| compound | symmetry | case | theory | remark | result | measured |
|---|---|---|---|---|---|---|
| sodium germanate | Cmc2_1 | at the lattice parameters of Na2SiO3 | DFT-PBEsol | without LO-TO splitting | highest zone-center phonon frequency 811 cm-1 | - |
| GaAl2P3 | P3m1 | - | GFN1-xTB (tight binding) | - | shear modulus (Hill average) 36.34 GPa; Young's modulus (Hill average) 92.11 GPa; elastic constant C11 121.3 GPa; elastic constant C12 42.43 GPa; elastic constant C13 34.67 GPa; elastic constant C33 127.2 GPa | - |
| SnWO5 | I4mm | 6 GPa | DFT-PBE | - | lattice constant a 5.314 Å; lattice constant c 8.965 Å; density 5.019 g/cm³; mean distance to the nearest neighbour 1.851 Å; mean distance from the Sn site to its 5 nearest neighbours 1.973 Å | - |
| MnNiF4 | Cmmm | - | DFT-PBEsol | doubtful | hole mass (harmonic mean over directions) 2.836 m_e | - |
| GaInP2 | P3m1 | - | DFT (LDA) | - | calculated band gap 0.63 eV | GaInP2 (phase not stated): band gap 1.8 eV |
| SnSiSSe3 | - | isolated sheet | PET-OMat-S+D3(BJ) (machine-learned potential) | without LO-TO splitting | highest zone-center phonon frequency 418 cm-1 | - |
| SrAl2HfO6 | P4/mmm | at 1.5 GPa | DFT-r2SCAN | - | mean electron effective mass 0.61 m_e | - |
| seifertite (silica) | - | - | PBE+D3 | - | mean electron effective mass 0.38 m_e | SiO2 (amorphous): electron mass 0.5 m_e (film, tunnelling effective mass, thermally grown thin oxide, Fowler-Nordheim tunnelling) |
| ZrVN2 | P4/mmm | - | DFT-PBEsol | - | formation energy -1.40 eV/atom | - |
| CoSb2Te4 | - | isolated sheet | DFT-PBEsol | - | density of states within about 0.2 eV of the Fermi level 0.487 states/eV per atom; spin polarisation near the Fermi level 53.15 %; largest spin moment on one atom 0.900 μB | - |
| WSiGe | P3_212 | +0.75% [0001] uniaxial strain | PBE0 | - | calculated band gap 1.04 eV | - |
| YTeI | - | isolated sheet, at the lattice parameters of BiTeI | PW91 | doubtful | electron affinity 4.18 eV | - |
| TiSSe | P3m1 | - | PBE+D3(BJ) | - | bulk modulus 42 GPa | - |
| Sc2AgSiN4 | P-6m2 | - | PET-MAD-S 1.6 (machine-learned potential) | - | volume 12.4 Å³/atom | - |
| PbCdTe2 | Cm | - | r2SCAN+rVV10 | doubtful: it includes the strain energy of another functional's geometry | formation energy -0.35 eV/atom | - |
| VAlSe3 | R32 | - | PBEsol+U | - | net magnetic moment 0.40 μB/atom | - |